DFT results

crystal & space group & theory & bandgap calculated with spin–orbit coupling (SOC) [eV] \\
\hline
tetragonal BaPdInSn$_2$ & I4mm & DFT (r2SCAN) & 0.00 \\